HSE06 gives a substitutional magnesium atom (MgSi) in Si (charge 0, spin 1, about C3v symmetry, nucleus: Si with 4 Si at 2.34 to 2.36 Å, 5.78 Å from the atom with the most spin, mean of 3 alike) a net spin on the atom (in its Voronoi cell) of 0.009 electrons and a net p spin on the atom (in its PAW sphere) of 0.003 electrons.